| Crystal | Symmetry | System | Theory | Result |
|---|---|---|---|---|
| KZnMnF6 | Imma, orthorhombic | - | PBE+U | max. atomic spin moment m_s 3.820 μB |
| Cu4PdNiSn2 | Pmm2, orthorhombic | -3% (001) biaxial strain | MACE-MPA-0 (machine-learned potential) | ΔE vs. the undeformed cell 15.29 meV per atom; half-trace of the in-plane stress tensor (compression negative) -5.678 GPa |
| La3YN | Pm-3m, cubic | - | PBEsol | mass per unit volume 6.367 g/cc; mean nearest-neighbour distance 2.781 Å; lattice constant a 5.136 Å; avg. NN distance at the Y site (12 neighbors) 3.632 Å |
| SnSeN2S | I-4m2 | +1% uniaxial strain along [110] | PBEsol | theoretical bandgap 0.00 eV |
| β-bismuth(III) arsenate | - | -1% (001) biaxial strain | AM05 | conduction-band effective mass 0.56 m_0 |
| brizziite (sodium antimonate) | - | (0001) biaxial strain, ε_∥ = +1%, ε_⊥ = 0 | r2SCAN | harmonic mean of the directional hole effective masses 4.522 m_0; ΔE vs. the undeformed cell 2.460 meV per atom; half-trace of the in-plane stress tensor (compression negative) 3.036 GPa |
| ordered Cs0.5Rb0.5H | P4/mmm, tetragonal | - | PBEsol | bulk elastic modulus 15 GPa |
| La3Ni2B2N3 | I4/mmm, tetragonal | +1.2% (001) biaxial strain | r2SCAN | (001) out-of-plane strain -0.991 % |